Computed values

formula & space group & case & theory & remark & shortest interatomic contact [angstrom] \\
\hline
ordered Cs0.5Rb0.5SbS2 & C2 & - & HSE06 & - & 2.417 \\
Y2OS2 & P21/c & - & HSE06 & - & 2.242 \\
Sr2N2F & C2/c & - & r2SCAN & - & 1.325 \\
Mn3Zn2Ga2 & C2/m & - & PBEsol & - & 2.522 \\
Na2Cu2ZrS4 & C2/m & - & HSE06 & - & 2.289 \\
PtGeSb & P21/c & - & r2SCAN & - & 2.495 \\
MnTiVS4 & Cm & - & PBEsol & - & 2.252 \\
Sc3Ag2Ga4 & C2/m & - & r2SCAN & - & 2.529 \\
InGaAl3As5 & Cm & - & HSE06 & - & 2.445 \\
Y2CuAl3 & Cm & - & r2SCAN & - & 2.528 \\
Tl2Cu2HfSe4 & C2/m & - & HSE06 & - & 2.448 \\
SnGeBi2Se5 & Cm & - & HSE06 & - & 2.521 \\
Ti5CrN6 & C2/m & - & PBEsol & not the ground state & 2.066 \\
Mg2Pd3As2 & C2/m & - & r2SCAN & - & 2.475 \\
Fe3Pt2Ni & C2/m & - & r2SCAN & - & 2.526 \\
Pd4Au3Sn2 & C2/m & - & r2SCAN & - & 2.733 \\
LaCoAl & P21/c & - & r2SCAN & - & 2.376 \\
Co2Ge3O8 & C2/m & - & HSE06 & - & 1.851 \\
ScCuSSe & C2/m & - & HSE06 & - & 2.331 \\
SrCa4Ag2 & P21/m & - & r2SCAN & - & 3.074 \\
TaO2 & P21/c & - & HSE06 & - & 1.948 \\
InSn3Bi(010) & P21/m & thickness t = 8.0 Å & PBEsol & - & 3.008 \\
AuAsTe & P21/c & - & PBEsol & - & 2.528 \\
LaAuS2 & R-3m & - & HSE06 & doubtful: two programs disagree under PBEsol & 2.285 \\
Rb2Cu2ZrS4 & C2/m & - & r2SCAN & - & 2.301 \\
RuSnSe & P21/c & - & r2SCAN & - & 2.411 \\
K2HgCl4 & C2/m & - & HSE06 & - & 2.419 \\
Ti3CuAl2 & P2/m & - & r2SCAN & - & 2.719 \\
ordered In0.5Ga1.5NSb & Cm & - & r2SCAN & - & 1.961 \\
sodium nickelate & P21/c & - & HSE06 & - & 1.885 \\
SrMnZrN3 & P21/m & - & PBEsol & - & 1.814 \\
Sr3NiAu & C2/m & - & r2SCAN & - & 2.236 \\